* rhombohedral perovskite BiAlO₃, gold on the aluminum site (AuAl), 1 in 8: DFT (PBEsol) net spin moment of the cell 2 μB, largest spin moment on one atom 0.850 μB
* Cs2Au2SnS4 (Fddd), neutral H interstitial, 36-atom cell: DFT (LDA) net spin moment of the cell 0.992 μB, largest spin moment on one atom 0.160 μB